First-principles data

compound & symmetry & functional & remark & energy of mixing from Au3Cu4 and Pd3Cu4 in the I4/mmm structure [meV/atom] \\
\hline
orthorhombic PdAu$_{5}$Cu$_{8}$ & Cmmm, no. 65 & r2SCAN & doubtful: the cell and its end members may not have kept one structure & -6.341 \\